Calculated properties

With r²SCAN, we obtain for La2Ge2Si [C2/m] a bulk modulus B of 70 GPa.
With r²SCAN, we obtain for Cu2ErGe2 [I4/mmm] a bulk modulus B of 114 GPa.